Calculations on C₂₀H₂₀S₄Sn (space group I4̄) with r2SCAN+rVV10 shifted to the HSE06 gap yield a direct optical absorption onset E_onset at 1 μm⁻¹ of 4.67 eV, a calculated absorption edge offset above Eg of 0.02 eV, a direct optical absorption onset E_onset at 10 μm⁻¹ of 4.79 eV, an absorption coefficient at 589 nm from direct transitions of 0.00 per μm and an ideal solar conversion efficiency of a 0.5 micron thick PV cell without phonon-assisted absorption of 0.0 %.
Calculations on NbTi₃RbO₉ (space group Pmn2₁) with r2SCAN shifted to the HSE06 gap yield a direct optical absorption onset E_onset at 1 μm⁻¹ of 4.39 eV, a calculated absorption edge offset above Eg of 0.30 eV, a direct optical absorption onset E_onset at 10 μm⁻¹ of 4.72 eV, an absorption coefficient at 589 nm from direct transitions of 0.00 per μm and an ideal solar conversion efficiency of a 0.5 micron thick PV cell without phonon-assisted absorption of 0.0 %.